r2SCAN+rVV10//rev-vdW-DF2 predicts that the step Rh(acac)3* → Rh(CH3C(O)CHC(CH2)O)(acac)2* + H* on the (111) face of rhodium precovered by 15.9 Zn atoms per nm² (1.57 nm² cell, acac: acetylacetonate) (remark: the same calculation in rev-vdW-DF2 missed its lab check on clean surfaces' barriers; the slab's lower magnetic state isn't used; it binds differently on the clean surface) has a change in apparent activation energy relative to the clean surface, both measured from the gas phase of 3.83 eV.
RPBE//rev-vdW-DF2 predicts that the reaction Ir(CH2CHCHCH2)(Cp)* → Ir(cyclo[CCHCHCHCH])(CH2CHCHCH2)* + H* on Ir(111) precovered with 5.6 NH per nm² (1.61 nm² cell) (remark: the layer has a lower arrangement that the search missed; counts from the reactant's rearranged layer; the top may be too high, as its layer is in a higher form than the reactant's; the search may have missed a lower arrangement of the layer; it binds differently on the clean surface) has a change in apparent activation energy relative to the clean surface, both measured from the gas phase of 0.39 eV.
optB88-vdW//rev-vdW-DF2 predicts that (CH3)2NNH2* → N(CH3)2* + NH2* over Mo(110) precovered with acetylacetonate at 2.3 nm⁻² (1.75 nm² cell, acac: acetylacetonate) (remark: the same calculation in rev-vdW-DF2 missed its lab check on clean surfaces' barriers; the layer has a lower arrangement that the search missed; the clean surface's cell may differ in width) has a change in apparent activation energy relative to the clean surface, both measured from the gas phase of 0.74 eV.
r2SCAN+rVV10//rev-vdW-DF2 predicts that the reaction Ti(N(CH3)2)2Cl2* + Si* → Ti(N(CH3)2)2Cl* + SiCl* on Si-terminated C54-TiSi2(111) precovered with 8.8 Si per nm² (1.82 nm² cell) (remark: the same calculation in rev-vdW-DF2 missed its lab check on clean surfaces' barriers; the search may have missed a lower arrangement of the layer; the barrier may be too low, as DFT didn't follow the whole path; it binds differently on the clean surface; the clean surface's cell may differ in width) has a change in apparent activation energy relative to the clean surface, both measured from the gas phase of 0.12 eV.
r2SCAN+rVV10//rev-vdW-DF2 gives the reaction Si2Cl6* → 2 SiCl3* on Co/Si-terminated CoSi(100) precovered with 1.3 iPr-amd per nm² (1.56 nm² cell, iPr-amd: N,N'-diisopropylacetamidinate) (remark: the same calculation in rev-vdW-DF2 missed its lab check on clean surfaces' barriers; only an estimate, as no saddle converged; the slab's lower magnetic state isn't used; the clean surface's cell may differ in width) a change in apparent activation energy relative to the clean surface, both measured from the gas phase of 0.48 eV.
RPBE//rev-vdW-DF2 gives the reaction N2H4* → 2 NH2* on Ru(0001) precovered with 1.3 dmbd per nm² (1.59 nm² cell, dmbd: 2,3-dimethylbutadiene) (remark: the clean surface's cell may differ in width) a change in apparent activation energy relative to the clean surface, both measured from the gas phase of 0.39 eV.
rev-vdW-DF2 gives the reaction Cu(Me-amd)* → Cu* + Me-amd* on Al-terminated θ-CuAl2(001) precovered with 15.7 Al per nm² (1.46 nm² cell, Me-amd: N,N'-dimethylacetamidinate) (remark: this method missed its lab check on clean surfaces' barriers; the clean surface was searched harder than the layer; the clean surface's value is doubtful) a change in apparent activation energy relative to the clean surface, both measured from the gas phase of -0.22 eV.
optB88-vdW//rev-vdW-DF2 gives the surface step H2* → 2 H* over mixed Al/Sc-terminated Al3Sc(111) carrying 6.0 I per nm² (1.16 nm² cell) (remark: the same calculation in rev-vdW-DF2 missed its lab check on clean surfaces' barriers; it binds differently on the clean surface) a change in apparent activation energy relative to the clean surface, both measured from the gas phase of 0.23 eV.
optB88-vdW//rev-vdW-DF2 gives the reaction Ni(acac)2* → Ni(CH3C(O)CC(CH3)O)(acac)* + H* on Al/Ni-terminated NiAl(110) precovered with 4.9 C2H5 per nm² (1.64 nm² cell, acac: acetylacetonate) (remark: the same calculation in rev-vdW-DF2 missed its lab check on clean surfaces' barriers; it binds differently on the clean surface) a change in apparent activation energy relative to the clean surface, both measured from the gas phase of 1.28 eV.
optB88-vdW//rev-vdW-DF2 predicts that the reaction Ni(CH2CHCH2)2* → Ni(CH2CHCH2)(CH2CHCH)* + H* on Ni/Si-terminated NiSi(111) precovered with 5.2 CH3 per nm² (1.16 nm² cell) (remark: the same calculation in rev-vdW-DF2 missed its lab check on clean surfaces' barriers; the surface itself rearranges; the layer rearranges into a higher form than its reference, and a lower one may exist; it binds differently on the clean surface) has a change in apparent activation energy relative to the clean surface, both measured from the gas phase of 3.01 eV.